DFT results

gas-phase electron-impact dissociative ionization Ag(N2) + e⁻ → N2⁺ + Ag + 2e⁻ by r²SCAN-D4//ωB97X-D3(BJ) (remark: not checked against measurements) => thermochemical threshold at 0 K 15.58 eV
perovskite SrTiO3 with 1 La for Sr and 1 Al for Ti in 4 formula units, lowest arrangement found, (001) film at +1% biaxial strain, space group P1 by r²SCAN+rVV10 (remark: not checked against measurements; for one orientation of the dopants) => strain energy relative to the unstrained cell 19.0 meV per formula unit, ½(σ_11 + σ_22) in the film plane (positive when tensile) 3.7 GPa
Hf(NMe2)4 adsorbed on bare Ge(100), with buckled dimers (p(2×2)), coverage 0.78 per nm², intact by r²SCAN+rVV10 => Bader net charge on the adsorbed molecule or its fragments 0.14 e, E_vac(after adsorption) − E_vac(before adsorption) -1.30 eV
near-interface Si dangling-bond defect backed by one N and two C at nitrided SiO2 on 4H-SiC(11-20), 0.6 Å into the 4H-SiC from interface 1, total charge 0, reaction: Si• + HCl → Si-Cl + H by LC-ωPBE (remark: one path at one site in one model; the start is hardly a minimum; the reactants have a lower arrangement; the products have a lower arrangement; not checked against measurements) => energy change of the reaction (products minus reactants) -0.42 eV
a-Al2O3 with an OH site density of 7.2 sites/nm², reaction O-H* + MoF6 → O-MoF5* + HF at a full inhibitor layer of butylphosphonic acid (bound by BuPO3H2 + OH* → PC4H10O3* + H2O; 5.4 per nm²), less one molecule per cell,, 1.11 nm² cell, gas at 10 Pa by transition-state theory on optB88-vdW//r²SCAN+rVV10 (remark: not checked against measurements; one patch of a glass that a learned potential made; the reference layer relaxed to a lower form; the slab has a lower form; with estimated vibrations) => log10[k(400 °C)/s⁻¹] for the adsorbed precursor state reacting 2.0
amorphous indium gallium zinc oxide with an atomic ratio of In:Ga:Zn = 1:1:2, O atom (bonded to 1 In and 2 Ga at 1.87 to 2.09 Å), defect-free, quenched sample 3 by r²SCAN with semicore states (remark: such values missed their lab check; a learned potential made the glass) => ¹⁷O quadrupole coupling C_Q (eQV_zz/h) 3.75 MHz
the reaction CNH* → CN* + H* on W(110) by r²SCAN+rVV10//rev-vdW-DF2 (remark: not checked against measurements) => reaction energy relative to isolated adsorbed species, without coadsorbate interactions -0.95 eV
Cu at the Rh(111)/β-Si3N4(0001) coincidence interface, one solute atom per 1.56 nm², matched at 25:3 surface cells, rotated by 30°, Si3N4 strained by 2% and 2% by PBEsol (remark: the same calculation in r2SCAN missed its lab check; an idealized interface, with no sites tried inside the Si3N4) => Rice-Wang change in cleavage work per impurity atom (negative when embrittling), impurity left on the Rh side of the cleaved interface 0.18 eV
3C-carborundum, P-H pair (P_Si–H_i), in its lowest form at each charge by DD-r²SCAN (remark: the pair may not be bound; not checked against measurements) => transition level (2+/0) above E_v 1.47 eV, pressure coefficient of ε(+2/0) − E_V -1 meV/GPa, ∂(E_CBM − ε(+2/0))/∂P -1 meV/GPa
amorphous indium gallium zinc oxide with an atomic ratio of In:Ga:Zn = 1:3:6, O atom (bonded to 1 Ga and 4 Zn at 1.84 to 2.49 Å), defect-free, quenched sample 2 by LAK on r²SCAN geometries (remark: such values missed their lab check; a learned potential made the glass; the sign means little, as η is near 1) => ¹⁷O quadrupole coupling C_Q (eQV_zz/h) 2.54 MHz
one Ni atom filling a single Al vacancy 4.3 Å beneath the Al/Rh-terminated (110) facet of RhAl by rev-vdW-DF2 => height of the nickel atom over the uppermost atoms of the pristine surface -4.33 angstrom, off-site displacement of Ni 0.02 angstrom, Ni–Rh nearest-neighbour distance 2.56 angstrom, Ni–Al nearest-neighbour distance 2.94 angstrom, AIM atomic charge q_Ni 0.05 e, maximum host-atom displacement 0.05 angstrom
a-Ta2O5 with an OH site density of 4.7 sites/nm², reaction O-H* + MoO2Cl2 → O-MoO2Cl* + HCl, 1.27 nm² cell by ωB97M-V//r²SCAN+rVV10 (remark: r2SCAN+rVV10 missed its lab check on barriers; a higher saddle may lie on the way; a lower path may exist; a proton moves first, over the path's highest saddle; one patch of a glass that a learned potential made; other bonds change too; the slab has a lower form) => transition-state energy (relative to the separated reactants, after a proton's move) -1.12 eV
aqueous [Mn(OH)(H2O)5]⁺ ion, octahedral, sextet by B3LYP-D4/C-PCM with no outer waters => length of the Mn–O(H) bond 2.012 angstrom, shortest Mn–O_w bond distance 2.268 angstrom, d_max(Mn–OH2) 2.275 angstrom
rhombohedral lanthanum aluminium oxide, Al vacancy defect (Vac_Al), charge -3, atom: Al with 6 O at 1.81 to 1.92 Å, 3.8 Å from the defect by r²SCAN ΔSCF (remark: such values missed their lab check, which had only other elements) => Al 2p XPS chemical shift relative to the defect-free host -0.60 eV, initial-state Al 2p binding-energy shift with respect to the pristine crystal -0.56 eV, final-state contribution to the Al 2p core-level shift relative to the perfect crystal -0.04 eV
clean Cu(111) surface, O atom (bonded to C, and to Cu of the surface) of intact adsorbed CF3COOH, coverage 1.14 per nm² by r²SCAN+rVV10 => d(O–C) 1.22 angstrom, bond length between adsorbate O and surface Cu 2.12 angstrom, z coordinate relative to the highest non-hydrogen atom of the slab without adsorbate 2.2 angstrom
oxygen vacancy near the interface of silicon (110) with SiO2, 0.2 Å into the amorphous SiO2 from interface 1, at a site bonded to 2 Si by TASK (remark: one site in one model; not converged with the cell's size; the same calculation in HSE06 missed its lab check) => effective correlation energy U_eff at charge state +1 -1.75 eV
Al-terminated RuAl(100) slab with Hf substituted at one Al site 2.8 Å below the surface by BEEF-vdW on rescaled rev-vdW-DF2 geometries (remark: the same calculation in rev-vdW-DF2 missed its lab check on pure metals) => substitution energy E_sub (Hf on the Al site, elemental solid reference states) -0.25 eV, segregation energy relative to the equivalent site 5.8 Å below the surface (negative if this site is favored) 0.13 eV
the aqueous cleavage of the Si-O bond of Si(OH)3-OPO(OH)2 (a cluster model of phosphosilicate glass) by H3PO4, 3 further explicit waters, etchant at 1 mol/L, associative path by ωB97M-V/SMD//B3LYP-D4 (remark: this method missed its lab check) => ΔE_elec of the reactant complex vs. separated reactants -78.0 kJ mol⁻¹, E_el(TS1, Si-O formation) − E_el(separated reactants) -56.1 kJ mol⁻¹, electronic energy of the adduct intermediate relative to the separated reactants -58.6 kJ mol⁻¹, electronic energy of the second transition state (Si–O bond breaking) with respect to the isolated reactants -48.6 kJ mol⁻¹, electronic energy ΔE of the product complex referenced to the free reactants -74.4 kJ mol⁻¹
clean Si(001)-2×1, band of the wag of H bonded to Ge and Si (mixed with the torsion of GeH2 bonded to Ge; one mode per cell) at the reacting site after the step Ge2H6(g) → Ge2H5* + H* (at neighbouring atoms of two dimers in one row (bare Si and bare Si)), 2.4 nm² cell by rev-vdW-DF2 (remark: the product may have lower forms) => harmonic frequency 736 cm⁻¹
amorphous InGaZnO4 of low density (5.24 g/cm³), H atom (neighbours Ga at 1.71 Å (which has 2 O), Ga at 1.77 Å (3 O); nearest O at 2.70 and 2.72 Å) at an O vacancy holding one H (charge 0; as H on metal; the missing O was bonded to 2 Ga and 1 Zn; nearest metals Ga at 1.7 Å, Ga at 1.8 Å, Zn at 3.1 Å, Zn at 3.4 Å and In at 3.8 Å) by HSE06 on r²SCAN geometries (remark: a learned potential made the glass; this form is never the stable one in HSE06) => s contribution to the local spin moment in the PAW sphere 0.024 electrons
gaseous Hf(NCO)2, name: bis(isocyanato)hafnium by ωB97M-V//ωB97X-D3(BJ) => energy change of the cation on relaxation from the neutral geometry -0.54 eV, energy change on structural relaxation of the anion after vertical electron attachment -0.23 eV
the aqueous cleavage of the Si-N bond of Si(OH)3-N(SiH3)2 (a cluster model of silicon nitride) by water (helped by NH4⁺), 3 further explicit waters, etchant at 1 mol/L, associative path by ωB97M-V/SMD//B3LYP-D4 (remark: this method missed its lab check) => ΔE_elec of the reactant complex vs. separated reactants -52.5 kJ mol⁻¹, relative electronic energy of TS1 (Si–O formation and H transfer, separated reactants set to zero) 33.2 kJ mol⁻¹, electronic energy of the adduct intermediate relative to the separated reactants 24.8 kJ mol⁻¹, electronic energy of transition state 2, where the silicon–nitrogen bond breaks and 2 hydrogen transfers occur, relative to infinitely separated reactants 27.4 kJ mol⁻¹, electronic energy ΔE of the product complex referenced to the free reactants -63.9 kJ mol⁻¹
clean Ru(0001) surface, HfI4 adsorbed on a full inhibitor layer of pyridine (bound by pyridine → pyridine*; 2.5 per nm²), 1.57 nm² cell by transition-state theory on optB88-vdW//r²SCAN+rVV10 (remark: not checked against measurements; with estimated vibrations) => Arrhenius desorption activation energy of the intact molecule at 250 °C 0.65 eV, log10[k_des,mol (s⁻¹)] at 150 °C 10.0, log10[k_des,mol (s⁻¹)] at 250 °C 11.5, log10[k_des,mol (s⁻¹)] at 350 °C 12.5
one Sc atom on free-standing nanoporous graphene with a H-terminated one-ring pore (6 C atoms removed, 6 rim atoms each bonded to one H) by r²SCAN+rVV10 (remark: not checked against measurements) => through-sheet diffusion barrier from where the atom lands 0.99 eV